the reaction Ni(CH2CHCH2)(Cp)* + H* → Ni(Cp)* + CH3CHCH2* on Ni/Si-terminated NiSi(111) precovered with 2.6 H per nm² (1.16 nm² cell) was studied in r²SCAN+rVV10//rev-vdW-DF2 (remark: the same calculation in rev-vdW-DF2 missed its lab check on clean surfaces' barriers; the layer rearranges into a higher form than its reference, and a lower one may exist; the path may rise further; only an estimate, as no saddle converged), where its E_a relative to separately adsorbed reactants equals 0.63 eV.
A surface Ti atom (bonded to 5 N, and to Cl of the adsorbate; 0.1 Å below the adsorbate-free surface's top heavy atom; one of 5 alike) beside the adsorbed product of the step SiCl3* → SiCl2* + Cl* (earlier: Si2Cl6 dissociates at its bond to SiCl3; SiCl3 = trichlorosilyl) on bare (100) face of TiN (coverage 0.86 per nm²) was studied in RPBE ΔSCF on r²SCAN+rVV10 geometries (remark: its lab check passed, but had no case like this; the program warned about the relaxation's electronic state; its calibration, in a metal, may not carry over; the product may have lower forms), where its Ti 2p3/2 core-level binding energy (CLBE, Fermi-level reference, aligned to one measured peak) equals 454.88 eV.
Within LAK on r²SCAN geometries, a Ga atom (bonded to 5 O at 1.87 to 2.14 Å) in a-InGaO (In:Ga = 1:2) (defect-free, quenched sample 7) (remark: such values missed their lab check; a learned potential made the glass) is found to have a ⁷¹Ga quadrupole coupling constant (C_Q) of 16.9 MHz.
Within r²SCAN on HSE06 geometries, a defect pair of interstitial H and Be at the Si position (H(i)–Be(Si)) in 4H-silicon carbide (4H polytype, charge 0, spin 1/2, on the quasi-cubic site of Si, about C1 symmetry, nucleus: Si with 4 C at 1.87 to 1.90 Å, 1.87 Å from the atom with the most spin) (remark: the isotropic part lacks core polarization) is found to have an isotropic part of the ²⁹Si hyperfine tensor of 14.3 MHz and an anisotropic ²⁹Si hyperfine constant b (A∥ = a + 2b) of -0.84 MHz.
Within LAK on r²SCAN geometries, an O atom (bonded to 1 In, 1 Ga and 2 Zn; 3.36 Å from the defect) at an O vacancy (charge +2; the missing O was bonded to 2 In and 1 Ga; nearest metals Ga at 2.3 Å, In at 2.5 Å, In at 2.6 Å, Zn at 2.9 Å and In at 3.1 Å) in amorphous multicomponent oxide with In, Ga and Zn cations in a mole ratio of 3:2:1 (remark: such values missed their lab check; a learned potential made the glass) is found to have an oxygen-17 quadrupolar coupling C_Q of -2.83 MHz.
the thermal Ni(Me-amd)2/O3/H2 ALD process for Ni on Ni(111) (doses: 10 Pa for 2 s then 100 Pa for 10 s then 100 Pa for 10 s, with 5 s purges, Me-amd: N,N'-dimethylacetamidinate) was studied in a mean-field microkinetic model on optB88-vdW//rev-vdW-DF2 (worse than guessing on published processes) (remark: this model missed its lab check; the model has no sink for the precursor's carbon, so any that stays limits growth), where its bottom of the ALD process temperature window, scan of 50–400 °C equals 150 °C.
A Ga atom (bonded to 4 O; to 5 O without the defect; 2.19 Å from the defect) at an O vacancy (charge +2; the missing O was bonded to 3 Ga; nearest metals Ga at 2.0 Å, Ga at 2.2 Å, Ga at 2.3 Å, Ga at 3.2 Å and In at 3.5 Å) in amorphous In-Ga oxide (In:Ga = 1:1) was studied in DFT-r2SCAN (remark: not checked against measurements; a learned potential made the glass; without the cell's charged background, about 0.2 eV higher per unit of positive charge; with the core hole its sign may differ), where its initial-state ΔBE(Ga 1s) vs. the Ga mean in the defect-free film equals -0.12 eV and its Ga 1s BE shift (initial state only, same atom, defective minus pristine) equals -0.10 eV.
an O vacancy near the o-HfO2(100)/a-SiO2 interface (3.0 Å into the orthorhombic HfO2 from interface 2, at a site bonded to 4 Hf) was studied in DFT-HSE06 (remark: one site in one model; a metastable level; this method missed its lab check), where its Franck–Condon level for the 0 → -1 charge change, measured up from the VBM of orthorhombic HfO2 equals 6.16 eV, its E_relax after vertical transition (0 → -1) equals 0.79 eV, its Franck–Condon level for the -1 → 0 charge change, measured up from the VBM of orthorhombic HfO2 equals 4.28 eV, its E_relax after vertical transition (-1 → 0) equals 1.09 eV and its mass-weighted structural difference between the equilibrium geometries in charge states 0 and -1 equals 4.7 amu^½ Å.
Within B2GP-PLYP-D3(BJ)//ωB97X-D3(BJ), gaseous ScH(tBu)2 (name: bis(tert-butyl)hydridoscandium) (remark: not checked against measurements) is found to have a VIE of 7.41 eV, an adiabatic ionization energy of 6.68 eV, an adiabatic electron affinity (anion optimises to a rearranged structure) of 0.51 eV and a vertical detachment energy (VDE) of the structurally rearranged anion of 0.85 eV.
Within r²SCAN+rVV10, a free-standing (0001) film of 4 cation layers cut from hexagonal (P-3m1) La2O3 (indexed on a 3.9 × 3.9 × 6.1 Å cell, 2×2 cell, with 1 × (3 O replaced by 2 N) on each face per 53 Å² cell) (remark: not checked against measurements) is found to have an average Bader charge per cation in cation layer 1 from each surface, both sides averaged of 1.94 e and an average Bader charge per cation in cation layer 2 from each surface, both sides averaged of 2.04 e.
Within DD-r²SCAN, interstitial H next to interstitial O in monoclinic HfO2 [P21/c] (net spin 1 μB at charge -2 and 0 μB at charge -3, in a metastable form at charge -3) (remark: one charge is never the lowest (negative U); the pair isn't bound at some charges; such values missed their lab check) is found to have a vertical optical ionization energy, electron to the conduction band, initial charge state -3 of 5.28 eV.
an isolated Al adatom on Al(111) with 0.25 ML of Mo substituted into the surface layer was studied in transition-state theory on PBEsol (remark: not checked against measurements; the added element's arrangement is assumed; the prefactor is assumed, and may be tenfold off), where its exchange rate per path with a surface atom at 25 °C equals 3.5e+10 s⁻¹ and its exchange rate per path with a surface atom at 100 °C equals 8.7e+10 s⁻¹.